When the (10-12) surface of Ca2VO3 (space group P-3m1) is calculated with r²SCAN+U, the surface energy σ is 0.92 J m⁻². We ran r²SCAN+rVV10 on the (11-21) facet of hexagonal SrP (space group P-62m, no. 189) (remark: may be polar) and found that its surface energy σ is 0.97 J m⁻².